compound  space group  case  theory  hole mass (harmonic mean over directions) [m_e]
W3MoSe8  P-6m2, hexagonal  ε_biax = -0.5% in the (0001) plane  DFT (PBEsol)  0.896